First-principles data

RPBE run on titania (TiO2), film with its surfaces parallel to the (110) planes, t ≈ 8 Å, outermost O atoms replaced with Se finished: density of states within about 0.2 eV of the Fermi level = 0.528 states/eV per atom, spin polarisation near the Fermi level = 80.43 %, largest spin moment on one atom = 0.579 μB